Calculated properties

1. Sn₃AuPd₄Ba₂ (C222, #21), Al atom occupying a Sn lattice site (5-fold site), site fraction 1/9: DFT (PBEsol) lattice parameter a 6.651 angstrom, unit-cell parameter b 6.581 angstrom, c 10.53 angstrom, ⟨d_NN⟩ (dopant site, 5-fold coordination) 2.484 angstrom, ΔV/V (per-atom volumes) -1.069 %
2. FeAl6Si2 (P-62m), (10-10) surface, 5.8 Å film: DFT-LDA (remark: doubtful: it includes the strain energy of another functional's geometry) specific surface energy 1.15 J/m^2
3. β-molybdenum monoboride(100) slab (Cmcm, #63), 6.3 Å thin film: HSE06 hybrid DFT work function φ 4.33 eV
4. WNbTa₂C₄(110) slab (P4mm, #99), 8.8 Å thin film: r2SCAN+SOC work function φ 3.70 eV